{"compound": "rhombohedral Cd5Hg3S8", "space_group": "R3m, #160", "method": "DFT (PBEsol)", "lowest zone-center optical phonon frequency (negative if imaginary) [cm^-1]": 16.28, "average κL at 300 K [W/mK]": 2.383, "phonon thermal conductivity perpendicular to the c-axis at 300 K [W/mK]": 2.683, "lattice contribution to the c-axis thermal conductivity at 300 K [W/mK]": 1.782, "average κL at 300 K (isotopically pure) [W/mK]": 2.423}
{"compound": "NbPdS2", "space_group": "P-6m2", "method": "AM05", "average volume per atom [Å³ per atom]": 17.3}
{"compound": "stannite CdCu2SnTe4", "method": "DFT (r2SCAN)", "lowest zone-center optical phonon frequency (negative if imaginary) [cm^-1]": 44.22, "average κL at 300 K [W/mK]": 5.422, "phonon thermal conductivity perpendicular to the c-axis at 300 K [W/mK]": 5.754, "lattice contribution to the c-axis thermal conductivity at 300 K [W/mK]": 4.759, "average κL at 300 K (isotopically pure) [W/mK]": 5.506}
{"compound": "orthorhombic barium trisulfide", "space_group": "Cmcm, #63", "method": "DFT (PBEsol)", "GH [GPa]": 9.76, "modulus of elasticity (Hill average) [GPa]": 25.73, "Poisson's ratio (Voigt–Reuss–Hill average)": 0.319, "vL (polycrystal) [km s⁻¹]": 3.304, "vt (polycrystal) [km s⁻¹]": 1.704}
{"compound": "tetragonal CuTaTi", "space_group": "P4/nmm, #129", "method": "DFT (r2SCAN)", "remark": "without LO-TO splitting", "ω_max(Γ) [cm^-1]": 258}
{"compound": "monoclinic Co6NiPt2Ti3", "space_group": "C2/m, #12", "method": "DFT (r2SCAN)", "remark": "doubtful", "calculated bandgap [eV]": 0.00}
{"compound": "A15 IrV3", "space_group": "Pm-3n, #223", "system": "+3.6% biaxial strain in the (111) plane", "method": "hybrid DFT (HSE06)", "electronic DOS in a window of about ±0.2 eV centered on the Fermi energy [states/eV per atom]": 0.392, "strain energy per atom [meV/atom]": 46.23, "mean in-plane stress (negative in compression) [GPa]": 14.51}
{"compound": "tetragonal Al4As3P", "space_group": "P-4m2, #115", "method": "hybrid DFT (HSE06)", "calculated bandgap [eV]": 2.02}
{"compound": "rhombohedral BiGaMg2O6", "space_group": "R3, #146", "method": "mBEEF", "remark": "doubtful: the cell isn't fully relaxed", "heat of formation [eV per atom]": -2.05}
{"compound": "ZrVI6", "space_group": "P-31m", "system": "at 2 GPa", "method": "r2SCAN+D3(BJ)", "remark": "not the ground state", "max. atomic spin moment ms [Bohr magnetons]": 2.608}
{"compound": "monoclinic AgNaO2", "space_group": "C2/m, #12", "method": "hybrid DFT (HSE06)", "calculated bandgap [eV]": 2.34}
{"compound": "orthorhombic CoPdSi2", "space_group": "Pmc21, #26", "method": "PET-OMat-S (machine-learned potential)", "heat of formation [eV per atom]": -0.53}
{"compound": "orthorhombic CoLaSi3", "space_group": "Fmm2, #42", "method": "DFT (PBEsol)", "average volume per atom [Å³ per atom]": 16.4}
{"compound": "tetragonal HfPdZn4", "space_group": "P4/mmm, #123", "method": "hybrid DFT (HSE06)", "remark": "doubtful: it includes the strain energy of another functional's geometry", "heat of formation [eV per atom]": -0.30}
{"compound": "cubic BiCuZn", "space_group": "F-43m, #216", "system": "on the lattice of CuSnBi", "method": "optB88-vdW", "electronic DOS in a window of about ±0.2 eV centered on the Fermi energy [states/eV per atom]": 0.464, "⟨vF⟩ [10⁵ m/s]": 8.690}
{"compound": "orthorhombic Ge4LuNb", "space_group": "Amm2, #38", "method": "DFT (r2SCAN)", "average volume per atom [Å³ per atom]": 18.1}
{"compound": "Pd7PtB4", "space_group": "Cm", "method": "DFT (PBEsol)", "B0 [GPa]": 205}
{"compound": "orthorhombic CaF4Ge", "space_group": "Amm2, #38", "method": "LDA+SOC", "effective mass of electrons [m_e]": 0.56}
{"compound": "MnGaP2O8", "space_group": "C2", "method": "DFT (r2SCAN)", "remark": "doubtful", "effective mass of electrons [m_e]": 8.91}
{"compound": "BaPdHgIn", "space_group": "R3m", "method": "HSEsol", "calculated bandgap [eV]": 0.00}
{"compound": "rhombohedral Bi4Ga5In2P3", "space_group": "R3m, #160", "method": "DFT (PBEsol)", "average volume per atom [Å³ per atom]": 28.0}
{"compound": "hexagonal SiSn", "space_group": "P-6m2, #187", "system": "+2% biaxial strain in the (0001) plane", "method": "TM", "average volume per atom [Å³ per atom]": 27.4}
{"compound": "tetragonal FeP2RhSr", "space_group": "I-4m2, #119", "method": "vdW-DF3-opt2", "electronic DOS in a window of about ±0.2 eV centered on the Fermi energy [states/eV per atom]": 0.430}
{"compound": "rhombohedral Al3Ca2Zn", "space_group": "R-3m, #166", "method": "DFT (r2SCAN)", "heat of formation [eV per atom]": -0.35}